First-principles data

isolated slab with 6 metal-atom layers built from bulk P42/nmc Hf0.5Zr0.5O2 in the (101) orientation, indexed on a 3.6 × 3.6 × 5.2 Å cell, Hf and Zr in alternate planes, bare, doped with 2 Sm for Hf and 1 O vacancy per 45 Å² cell, dopants in the outermost cation layer by r2SCAN+rVV10 (remark: not checked against measurements; the doped film is only metastable) => ⟨ECoN⟩ of Sm 6.6, average bond length around samarium 2.380 Å, mean net atomic charge of Sm from Bader analysis 2.16 e, min. Sm–Sm pair distance 3.54 Å, minimum distance r_min from Sm to the O vacancy site 4.08 Å, average change in host bond vectors far from the dopant sites 0.02 Å